{"formula": "a-Al₂SiO₅", "case": "reaction Si-O + H2O → Si-OH + H-O of one molecule with one Si-O bond, one bond chosen as representative, 1.6 Å long, coordination 4 O at the attacked Si and 2 Si at the leaving O, angle at that O 137°", "xc": "PBE0-D3(BJ) on r2SCAN+rVV10 geometries", "remark": "a learned potential made the glass; the attacked bond doesn't fully break", "calculated HOMO–LUMO gap of the product cell at Γ [eV]": 6.42}
{"formula": "a 3-atom Cu cluster on a free monolayer of MoS2, with one top S in 16 missing", "case": "lowest form found, unreacted with the surface", "xc": "rev-vdW-DF2", "remark": "the same calculation in r2SCAN+rVV10 missed its lab check; each separated part has a vacancy of its own", "energy released per atom when isolated adatoms aggregate into the cluster (positive if exothermic) [eV]": -0.31, "energy to remove one atom from the cluster as an isolated adatom [eV]": 0.07}
{"formula": "interstitial hydrogen in amorphous InGaZnO₄", "case": "Δμ = 0 relative to ½H₂, EF = CBM, sample 5 with 168 atoms", "xc": "HSE06 (relaxed in HSE06)", "remark": "a learned potential made the glass; the activation energy is too high, to judge by measurements", "formation energy of the most stable site plus percolation barrier for migration, charge +1 [eV]": 0.38}
{"formula": "In-Ga-O in the amorphous phase (In:Ga at. ratio 3:1)", "case": "O atom (bonded to 3 In at 2.14 to 2.18 Å), pristine structure from quench run 2", "xc": "r2SCAN meta-GGA", "remark": "such values missed their lab check; a learned potential made the glass; the sign means little, as η is near 1", "¹⁷O C_Q [MHz]": -3.68, "electric field gradient asymmetry parameter": 0.91}
{"formula": "Mg1 O1", "case": "Ti-on-Mg substitution (Ti_Mg), global-minimum configuration found for each charge state", "xc": "DD-r2SCAN", "remark": "not checked against measurements", "(+/0) CTL above the VBM [eV]": 5.94, "pressure derivative of the (+1/0) level position above the valence-band maximum [meV/GPa]": 11, "d(EC − ET)/dp, +1/0 level [meV/GPa]": 53}
{"formula": "Ti/Cu(111) (single adatom)", "xc": "transition-state theory on PBEsol with r2SCAN+rVV10's prefactor", "remark": "the same calculation in r2SCAN+rVV10 missed its lab check on barriers; only a scale, as the barrier is under 3 kT", "adatom hop rate per path along the easy diffusion direction at 25 °C [s⁻¹]": 8.7e+11, "adatom hop rate per path along the easy diffusion direction at 100 °C [s⁻¹]": 1e+12, "adatom hop rate per path along the easy diffusion direction at 250 °C [s⁻¹]": 1.2e+12, "adatom hop rate per path along the easy diffusion direction at 400 °C [s⁻¹]": 1.3e+12}
{"formula": "surface decomposition of RuH₂(PF₃)₂* to RuH(PF₃)₂* + H* on the Al termination of RuAl(100)", "xc": "rev-vdW-DF2", "breaking Ru-H bond distance at the TS [Å]": 2.15, "transition-state imaginary-mode wavenumber with immobile slab atoms, sign dropped [cm⁻¹]": 738, "Bader charge on the adsorbate in the transition state (net) [e]": -2.25, "zero-point vibrational energy correction to the forward reaction barrier [eV]": -0.12}
{"formula": "amorphous In-Ga-Zn oxide (In:Ga:Zn = 1:3:6)", "case": "O atom (bonded to 4 Zn at 1.91 to 1.99 Å), defect-free, quenched sample 1", "xc": "r2SCAN meta-GGA", "remark": "such values missed their lab check; a learned potential made the glass", "¹⁷O C_Q [MHz]": 2.76, "electric field gradient asymmetry parameter": 0.58}
{"formula": "bare (0001) surface of β-Si₃N₄", "case": "reaction Hf(NMe2)4 → Hf(NMe2)3* + NMe2* (dissociative adsorption), 1.50 nm² slab cell", "xc": "r2SCAN+rVV10", "remark": "the saddle may be that of another motion", "transition-state interatomic distance of the Hf–N bond made in the reaction [Å]": 2.13, "transition-state interatomic distance of the N–Si bond made in the reaction [Å]": 1.76, "R(Hf-N) in the transition-state geometry, bond broken [Å]": 2.75, "lower bound on the imaginary frequency of the transition state [cm⁻¹]": 33}
{"formula": "loss of one H atom from adsorbed CHCHCHCHC to the Ru(0001) surface, leaving CCHCHCHC* and H*", "xc": "r2SCAN+rVV10//rev-vdW-DF2", "remark": "not checked against measurements", "reaction energy relative to isolated adsorbed species, without coadsorbate interactions [eV]": -0.45}
{"formula": "the gas-phase dissociative electron attachment e⁻ + RhCl2(NH2) → RhCl2⁻ + NH2", "xc": "PBE0-D3(BJ)//ωB97X-D3(BJ)", "remark": "not checked against measurements; a ground state's spin is unsure", "thermodynamic energy threshold E_thr at 0 K [eV]": -1.09}
{"formula": "Mg(0001) substrate with a pseudomorphic Pt coating", "case": "θ = 3 ML", "xc": "r2SCAN+rVV10", "work function (WF) [eV]": 5.22, "shortest distance between the first layer and substrate Mg atoms [Å]": 2.67, "magnitude of the Hirshfeld spin population N↑ − N↓ per atom in the top layer [μB]": 0.00, "Ed − EF of the surface layer [eV]": -2.03}
{"formula": "interstitial H in amorphous In-Ga-Zn oxide (In:Ga:Zn = 1:4:1)", "case": "174-atom sample no. 4", "xc": "HSE06 hybrid DFT", "remark": "a learned potential made the glass; not checked against measurements; the RPA puts such levels lower in energy", "depth of the (+1/-1) level below the conduction band edge with each charge state at its most stable site and only the hydride counted at -1 [eV]": -0.82, "CTL (+1/-1) depth from the CBM, most stable site at each charge [eV]": -0.33}
{"formula": "Ge(001)-(2×1):H surface, apart from the reacting sites", "case": "reaction SnH4(g) → SnH3* + H* (dissociative adsorption) at the two atoms of one dimer (bare Ge and bare Ge), 2.56 nm² slab cell", "xc": "r2SCAN+rVV10", "zero-point vibrational energy (ZPVE) correction to the barrier height, measured from the adsorbed state [eV]": -0.02, "zero-point vibrational energy (ZPVE) correction to the TS energy, relative to the separated reactants [eV]": 0.01, "zero-point vibrational energy (ZPVE) correction to the adsorption energy of the reactant before it reacts [eV]": 0.04, "ZPE(product) − ZPE(separated reactants) [eV]": 0.06}
{"formula": "Ir", "sg": "Fm-3m", "case": "kink in the B step (close-packed, with a triangular microfacet) on the (111) surface, unreconstructed, from the vicinal (13 15 7) surface with kinks 9.5 Å apart and terraces 7.8 Å wide", "xc": "DFT (PBEsol)", "decrease in kink formation energy upon structural relaxation [meV]": 75, "number of extra broken bonds per kink relative to the straight step (3.25 Å cutoff)": 1}
{"formula": "oxygen vacancy (V_O) in amorphous indium zinc oxide with In:Zn = 5:1", "case": "EF = EC, 21 sampled sites capable of trapping electrons", "xc": "r2SCAN meta-GGA", "remark": "a learned potential made the glass; not checked against measurements", "percentage of sites whose stable charge state is +2 [%]": 90, "percentage of sites whose stable charge state is 0 [%]": 10}